Computed values

HSE06 predicts that a cadmium substitutional on silver (site 1 of 2) in Ag2SiS3 in Cc, No. 9 (on 1 of 12 sublattice sites) has a calculated largest energy gap near the Fermi level of 1.340 eV, a calculated HOMO-LUMO energy gap ΔEHL of 0.636 eV, a total spin moment ms of the cell of 0.998 Bohr magnetons and a maximum spin magnetic moment on a single atom of 0.192 Bohr magnetons.
r2SCAN predicts that Mg2Pt2ZnIn in P-4m2, No. 115 (remark: doubtful) has a D(E) averaged from about 0.4 eV below to about 0.4 eV above EF of 0.386 states/eV per atom and a ΔH_mix relative to MgPtIn (F-43m) and MgPtZn (F-43m) of 25.34 meV/atom.
GAM gives an atomically thin sheet of ordered Cd0.5Hg0.5Te in P21/c, No. 14 (1-layer) an electron effective mass of 0.13 m0.
rVV10 predicts that a lead substitutional on antimony (site 2 of 4) in Bi2Sb4Te9 in P3m1, No. 156 (on 1 of 12 sublattice sites) has an energy of substitution of -0.18 eV.
r2SCAN gives Pd substituting for Ir (next to 6 Gd and 3 In) in GdIrIn in P31m (1 in 9) a D(E) averaged from about 0.4 eV below to about 0.4 eV above EF of 0.626 states/eV per atom, an electron spin polarization in an energy window around EF of 8.67 %, a total spin moment ms of the cell of 65.12 Bohr magnetons and a maximum spin magnetic moment on a single atom of 7.135 Bohr magnetons.
HSE06 predicts that a tungsten substitutional on hafnium in tetragonal SrHfO3 in I4/mcm, No. 140 (on 1 of 6 sublattice sites) has a calculated largest energy gap near the Fermi level of 3.111 eV, a calculated HOMO-LUMO energy gap ΔEHL of 0.602 eV, a total spin moment ms of the cell of 2 Bohr magnetons and a maximum spin magnetic moment on a single atom of 1.463 Bohr magnetons. As measured, undoped SrHfO3 (cubic perovskite, Pm-3m) has a band gap of 6.1 eV.
OFR2 predicts that the neutral palladium vacancy (next to 2 Ca, 2 Nb and 8 Pd) in CaNbPd6 in P4/mmm, No. 123 (32-atom supercell) (remark: doubtful) has a D(E) averaged from about 0.4 eV below to about 0.4 eV above EF of 0.400 states/eV per atom.
vdW-DF-C09 predicts that Sn substituting for In in SrInB2O6 in R-3 (1 in 4) (remark: doubtful: it includes the strain energy of another functional's geometry) has an energy of substitution of -1.78 eV.
rVV10 gives ZrSnS2Se2 in Pmn21 a lowest optical-branch frequency at the BZ center (negative for an imaginary mode) of 19.01 cm^-1.
r2SCAN gives PbN3Br (010) in Pnma, No. 62 (8.4 Å thick) a mean nearest-neighbour distance of 1.772 Å, an extent of the slab's atomic coordinates along the surface normal of 7.053 Å and a shortest interatomic distance of 1.160 Å.
MS-PBEl predicts that a silver substitutional on copper in stannite-type Cu2ZnSnS4 (on 1 of 10 sublattice sites) (remark: doubtful: it includes the strain energy of another functional's geometry) has an energy of substitution of 0.37 eV.
HSE06 gives a neutral O vacancy (5-fold site) in Mg6MnO8 in Fm-3m (30-atom cell) an average outward movement of the atoms coordinating the defect site of 0.047 Å and a maximum host-atom displacement Δr_max of 0.156 Å.
PET-MAD-S 1.6 (machine-learned potential) predicts that Mg2CdS2Se in Cmc21, No. 36 has a ΔEf of -1.35 eV atom⁻¹.
OFR2 predicts that Cd substituting for Zn in LaPd4ZnAl2 in R-3m (1 in 4) has a D(E) averaged from about 0.4 eV below to about 0.4 eV above EF of 0.463 states/eV per atom.
PBEsol+D3(BJ) predicts that the neutral indium vacancy (site 4 of 8) in In8N5As3 in P3m1, No. 156 (48-atom supercell) has a D(E) averaged from about 0.4 eV below to about 0.4 eV above EF of 0.138 states/eV per atom.
r2SCAN gives UReO6 in P4/mmm, No. 123 a mean atomic volume of 15.6 Å³ per atom.
SevenNet-l3i5 (machine-learned potential) predicts that DyCuSb2 in P4/nmm has a ΔEf of -0.62 eV atom⁻¹.
HSE06 predicts that Hg3ZrSe2Br6 (001) in P21/c, No. 14 (20.3 Å thick) has an ionization potential (IP) of 6.64 eV.
MACE-MPA-0 (machine-learned potential) gives a neutral copper antisite on the palladium site (site 1 of 3) in Pd3CuO6 in R3, No. 146 (supercell size: 40 atoms, reference: pure elements) a formation energy E_f of -0.31 eV.
PET-MAD-S 1.6 (machine-learned potential) predicts that PtBiS in P213 has a Hill shear modulus of 33.08 GPa, a Young's modulus (Voigt–Reuss–Hill average) of 88.89 GPa, an elastic constant C11 of 141.8 GPa, an elastic constant C12 of 71.30 GPa, an elastic constant C44 of 31.69 GPa and a Poisson's ratio (Voigt–Reuss–Hill average) of 0.344.
HSE06 gives V9Te5Se3 in P1, No. 1 a calculated band gap of 0.00 eV.
r2SCAN gives a neutral Al vacancy (next to 5 Al, 1 Nb, 4 Ni and 4 Ru) in Nb2Ru3Ni3Al4 in P1 (36-atom cell) a D(E) averaged from about 0.4 eV below to about 0.4 eV above EF of 0.487 states/eV per atom.
LDA predicts that Mn2SnF6 (11-20) in P-31m, No. 162 (11.1 Å thick) has a maximum spin magnetic moment on a single atom of 4.850 Bohr magnetons.
PBEsol+DMFT gives a gallium substitutional on boron in Fe2B in I4/mcm, No. 140 (25% Ga substitution) a largest long-lived d-shell local moment in the paramagnetic state of 1.084 Bohr magnetons and a largest instantaneous d-electron local moment of 2.025 Bohr magnetons.
LDA predicts that neutral interstitial oxygen in Cd2HgZn3Se6 in P3m1, No. 156 (supercell size: 36 atoms, reference: pure elements) (remark: doubtful: it includes the strain energy of another functional's geometry) has a formation energy E_f of -0.50 eV.
PBEsol predicts that VCo8 (110) in I4/mmm, No. 139 (5.2 Å thick) (remark: doubtful) has a net spin moment of 1.24 μ_B/atom.
PBEsol gives Mo substituting for Co in HfCoSi in Pnma (1 in 8) a D(E) averaged from about 0.4 eV below to about 0.4 eV above EF of 0.679 states/eV per atom.
vdW-DF2 predicts that the neutral indium vacancy (site 1 of 3) in ordered In0.75Ga0.25As in Pm, No. 6 (supercell size: 32 atoms, reference: pure elements) (remark: doubtful: it includes the strain energy of another functional's geometry) has a formation energy E_f of 1.51 eV.
HSEsol predicts that Ag substituting for Na (site 1 of 2) in Na2Te2O7 in Imma (1 in 8) (remark: doubtful) has a calculated largest energy gap near the Fermi level of 1.118 eV.
rSCAN predicts that CsCNSe (010) in Pnma, No. 62 (15.9 Å thick) has an electron affinity (EA) of 1.15 eV.
PBEsol predicts that Na3Ca2TaO6 (001) in Fddd, No. 70 (4.9 Å thick) has a surface formation energy of 1.07 J/m².
LAK predicts that a neutral Sc-on-Pd antisite (10-fold site) in ScPd5Sb in P4/mmm (28-atom cell, from the pure elements) (remark: doubtful: it includes the strain energy of another functional's geometry) has a formation energy E_f of 0.83 eV.